Calculated properties

Q: What does optB86b-vdW give for a bilayer of BiTeCl (Te-Bi-Cl from the bottom) on BiTeCl (Cl-Bi-Te from the bottom) midway between AcB CbA and AcB AcB stacking (atomic planes listed from the bottom, A/B/C for anions and a/b/c for cations) (remark: not checked against measurements; sensitive to the choice of valence shells)?
A: The stacking energy relative to AcB CbA is 15.55 meV per unit cell and the interlayer separation measured between the facing planes of atoms is 3.339 Å.